{"formula": "MgCu2SiSe4", "sg": "I-42m", "xc": "GGA-PBEsol", "calculated band gap [eV]": 0.78}
{"formula": "SrCa3Ge2O8", "sg": "Pm", "xc": "rigid-ion Morse (force field)", "bulk modulus B [GPa]": 141}
{"formula": "RuGe", "sg": "Pnma", "case": "on the lattice of NiGe", "xc": "r²SCAN", "average nearest-neighbor distance ⟨dNN⟩ [Å]": 2.401, "average Ru-site bond length (10 nearest neighbors) [Å]": 2.565}
{"formula": "Ag2CdGeTe2Se2", "sg": "C2", "case": "+1.5% biaxial strain in the (100) plane, other dimensions held", "xc": "evGW0@r2SCAN", "calculated Eg (direct) [eV]": 0.474}